{"formula": "hydroxylated m-HfO₂(1̄11) with terminal and bridging OH coverages of 2.3 and 2.3 nm⁻²", "case": "surface Hf atom (bonded to 6 O, and to Cl of the adsorbate; 1.9 Å below the adsorbate-free surface's top heavy atom; one of 2 alike) beside intact adsorbed BCl3, surface coverage 0.76 nm⁻²", "xc": "r2SCAN ΔSCF on r2SCAN+rVV10 geometries", "remark": "its lab check passed, but had no case like this; a bond of the surface opens; less sure for a transition metal in a compound", "Hf 4f7/2 core-level shift with respect to the substrate line [eV]": 0.07, "initial-state Hf 4f7/2 chemical shift referenced to the substrate signal [eV]": 0.03, "core-hole screening contribution to the Hf 4f7/2 BE shift relative to the substrate signal [eV]": 0.04}
{"formula": "amorphous SiO₂ with 4.1 Si-CH₃ groups/nm²", "case": "Hf atom (in a molecule with no bond to the surface; bonded to 3 N and 5 C) of intact adsorbed HfCp(NMe2)3, surface coverage 0.69 nm⁻²", "xc": "HSE06 ΔSCF on r2SCAN+rVV10 geometries", "remark": "not checked against measurements; one small patch, and a learned potential made the glass; less sure for a transition metal in a compound", "Hf 4f7/2 core-level shift relative to Hf bonded to 3 N and 5 C in gas-phase HfCp(NMe2)3 [eV]": -0.62}